Within r²SCAN, Ni2Au (Fd-3m) is found to have a calculated Eg of 0.0 eV. Within HSE, monoclinic lithium chromium plutonium sulfide Li3CrPu2S6 (No. 12) is found to have a calculated Eg of 1.8 eV. Within HSE, quadruple perovskite NdCu3Ru4O12 (remark: 4f levels left out) is found to have a calculated Eg of 0.0 eV. trigonal Pt2TeS6 (No. 162) was studied in HSE, where its calculated Eg equals 0.3 eV. tetragonal La2YMgCo intermetallic (No. 123) was studied in r²SCAN, where its calculated Eg equals 0.0 eV. tetragonal LaY4Mg intermetallic (No. 123) was studied in r²SCAN, where its calculated Eg equals 0.0 eV. Within HSE, tetragonal calcium cadmium fluoride CaCdF4 (No. 123) is found to have a calculated Eg of 6.4 eV. Within GW (G0W0@r2SCAN), ZrMo2O8 (C2/m) is found to have a calculated Eg of 4.8 eV. Within r²SCAN, cubic radium gadolinium protactinium oxide Ra2GdPaO6 (No. 225) is found to have a calculated Eg of 3.6 eV. SrTbCuS3 (Cmcm) was studied in r²SCAN (remark: 4f levels left out), where its calculated Eg equals 1.5 eV. spinel Ni3O4 was studied in HSE, where its calculated Eg equals 0.0 eV. Within r²SCAN, orthorhombic Sr3Ni6Sb4As2 (No. 71) is found to have a calculated Eg of 0.0 eV. Within r2SCAN+rVV10, rhombohedral K2AtBr (No. 166) is found to have a calculated Eg of 3.6 eV. monoclinic Ni17O4(AsO6)2(AsO4)4 (No. 10) was studied in HSE, where its calculated Eg equals 3.8 eV. triclinic C16H10F4I2N6O2 (No. 2) was studied in r2SCAN+rVV10, where its calculated Eg equals 2.6 eV. NiPt (Pmma) was studied in HSE, where its calculated Eg equals 0.0 eV. As measured, Pt0.5Ni0.5 (alloy, disordered fcc, Fm-3m) has a band gap of 0 eV (a metal, no gap).